First-principles data

- monoclinic (P21/c) Hf0.5Zr0.5O2 with Mg on 6.25% of the cation sites and compensating vacancies on 3.12% of the O sites, stress-free, one quasi-random Hf15Zr15Mg2O62 cell: HSE (remark: not checked against measurements) pseudocubic short-axis length 5.140 Å, intermediate pseudocubic lattice parameter 5.161 Å, largest pseudocubic lattice parameter 5.301 Å